Calculated properties

crystal & symmetry & method & result \\
\hline
Ba2Cu3AgAs4 & P-4m2 & DFT-r2SCAN & bulk modulus 74 GPa \\
Tm2S3 & Pnma & DFT-r2SCAN & mean Bader charge (Tm) 1.97 e; mean Bader charge (S) -1.31 e \\
CaTe2 & Pa-3 & r2SCAN+rVV10 & mean electron effective mass 2.10 m_e \\
monoclinic CuSc2B4O10 & P21/c, no. 14 & r2SCAN+U & calculated least direct gap 2.47 eV \\
rhombohedral SrCa2Ag2Ge2 & R-3m, no. 166 & DFT-r2SCAN & resistivity times mean free path along worst axis 152 ×10⁻¹⁶ Ω m² \\
V2NiPd & P4/mmm & DFT-r2SCAN & quadrupole coupling size (Ni) 3.38 MHz; highest NQR line (Ni) 1.69 MHz; field gradient Vzz (Pd) 3.65 ×10²¹ V/m²; field gradient's asymmetry (Pd) 0.00; quadrupole coupling size (Pd) 58.3 MHz; highest NQR line (Pd) 17.5 MHz \\
trigonal La9Mg3Co2 & P-3m1, no. 164 & DFT-r2SCAN & volume 32.7 Å³/atom \\
trigonal Fe2Ni & P-3m1, no. 164 & DFT-r2SCAN & colour CIELAB (L*) 81; colour CIELAB (a*) 1; colour CIELAB (b*) 1; colour CIELAB (C*) 2 \\
CaBe2Ge2-type LaNi2As2 & - & DFT-r2SCAN & states at the Fermi level per eV per atom of its element (La 5d) 0.27; states at the Fermi level per eV per atom of its element (La 4f) 0.067; states at the Fermi level per eV per atom of its element (Ni 3d) 0.49; states at the Fermi level per eV per atom of its element (As 4s) 0.020; states at the Fermi level per eV per atom of its element (As 4p) 0.23 \\
trigonal AgBiTeO6 & P-31c, no. 163 & DFT-r2SCAN & elastic constant (C11) 194 GPa; elastic constant (C12) 128 GPa; elastic constant (C13) 44.4 GPa; elastic constant (C33) 62.5 GPa; elastic constant (C44) 7.6 GPa; elastic constant (C15) -1.3 GPa \\
monoclinic K2NdAcO4 & P2/m, no. 10 & DFT-r2SCAN & hole mass (along a) 0.80 m_e; hole mass (along b) 1.4 m_e; hole mass (normal to the ab plane) 5.8 m_e \\
tetragonal Ni2TaIn & P4/mmm, no. 123 & DFT-r2SCAN & permittivity at 633 nm (ε1) 12; permittivity at 633 nm (ε2) 15 \\